Computed values

crystal & symmetry & theory & remark & result \\
\hline
Mg4Ni6Ge2O12(AsO4) & Cm & r2SCAN+DMFT at 600 K with no U on the anions, paramagnetic, from the conductivity under 0.5 eV & as a metal, which may be false & plasma energy ħω_p from σ$_{1}$(ω) below 0.5 eV in dynamical mean-field theory 1.06 eV \\
Si$_{6}$As$_{8}$Se$_{3}$ & P31m & r2SCAN+D4 & - & mass density 3.93 g/cm³; signed distance to the hull of all other phases (positive above) 120 meV atom⁻¹ \\